Within r2SCAN meta-GGA, the (101) surface of HoRh₂Ge₂ (space group #139) (terminated by half a plane of Ho, with Rh beneath) is found to have a work function φ of 3.68 eV.

The (111) surface of AlTa₃N₄ (space group #221) (terminated by half a plane of N, with AlTa₃ beneath) was studied in r2SCAN meta-GGA, where its directionally averaged mean tensile surface stress f equals 2.8 N/m.

The (010) surface of Ba₆Si₂O (space group #14) (Ba-terminated, with Ba and Si beneath, from the bulk band edges) was studied in r2SCAN meta-GGA, where its VBM depth below vacuum equals 1.93 eV.

A Si substitutional on Hf adjacent to a Zr monovacancy in HfZrO₄ (HZO) (space group #7) (ordered alloy) was studied in r2SCAN meta-GGA (remark: Si_Hf–v_Zr(0) can rearrange into a lower defect; the host may rearrange around Si_Hf–v_Zr(0); the host may rearrange around Si_Hf–v_Zr(-1); Si_Hf–v_Zr can rearrange into a lower defect), where its (0/-) defect level above the top of the valence band equals 0.43 eV.